Q: What does r2SCAN+rVV10 give for a 2-atom Co cluster on α-cristobalite SiO2(101) with 4.9 single silanols per nm² (lowest flat-lying form) (remark: may include a change of the surface itself)?
A: The minimum Co–Co distance within the cluster is 2.17 Å, the shortest bond length to surface O is 2.03 Å, the cluster charge by Bader (QTAIM) partitioning is 0.16 e, the total Hirshfeld spin moment of the cluster is 4.0 μB and the cluster–support adhesion energy, E_adh (gas-phase cluster fixed in the adsorbed geometry as reference, positive for binding) is 1.29 eV.

Q: What does r2SCAN+rVV10 give for Co_5 cluster on the clean IrO₂(110) surface (energetically preferred 3D or upright adsorption geometry) (remark: the thin slab distorts)?
A: The minimum Co–Co distance within the cluster is 2.27 Å, the shortest bond length to surface O is 1.88 Å, the cluster charge by Bader (QTAIM) partitioning is 2.49 e, the total Hirshfeld spin moment of the cluster is 11.0 μB and the cluster–support adhesion energy, E_adh (gas-phase cluster fixed in the adsorbed geometry as reference, positive for binding) is 12.33 eV.